amorphous InGaZnO4, Ga atom (neighbours O at 1.88, 1.89, 1.95, 1.99 and 2.09 Å; nearest metal Zn at 3.08 Å; 2.48 Å from the defect) at interstitial H (charge +1; as a hydroxyl; nearest metals Ga at 2.4 Å, Ga at 2.5 Å, Zn at 2.7 Å, Ga at 3.0 Å and Ga at 3.1 Å) | HSE06 ΔSCF on r2SCAN geometries (remark: not checked against measurements; a learned potential made the glass; without the cell's charged background, about 0.2 eV higher per unit of positive charge) | core-level Ga 2p binding-energy shift (relative to its element's mean in the defect-free film) 0.44 eV